BEEF-vdW gives hexagonal FeZn2Al6 in P-62m a density of electronic states g(E) within roughly 0.4 eV on either side of the Fermi level of 0.452 states/eV per atom. HSE06 hybrid DFT gives a neutral missing Se atom (site 3 of 3) in monoclinic Cd2Hg2SSe3 in Pm (32-atom cell) a theoretical largest gap near E_F of 1.195 eV and a theoretical energy gap between occupied and unoccupied states of 1.195 eV.